DFT results

Formula	Symmetry	Theory	Result	observed
rhombohedral LiTaTeO6	R3	HSE	theoretical Eg (direct) 4.68 eV; theoretical energy gap including spin-orbit interaction 4.35 eV	-
Ag2BeSiTe4	I-4	r²SCAN	theoretical Eg (direct) 1.39 eV	-
monoclinic CaMnO2Cl	C2/m	HSE	theoretical Eg (direct) 3.03 eV	-
rhombohedral LuZnGaO4	R3m	r2SCAN0	theoretical Eg (direct) 5.26 eV; ρ 7.52 g cm⁻³; formation energy ΔEcp relative to the most competing phases 40 meV atom⁻¹	-
tetragonal CuIn3P2S2	P-4m2	r²SCAN	theoretical Eg (direct) 0.29 eV	-
monoclinic Sc2Ti2O7	C2/m	PBE0	theoretical Eg (direct) 6.43 eV; ρ 3.45 g cm⁻³; formation energy ΔEcp relative to the most competing phases 0 meV atom⁻¹	-
orthorhombic Ca2Si	-	HSE	theoretical Eg (direct) 0.68 eV	band gap = 0.9 eV (298 K, from conductivity slope or optical absorption edge, not stated which)
perovskite CaZrS3	-	HSE	theoretical Eg (direct) 2.02 eV	-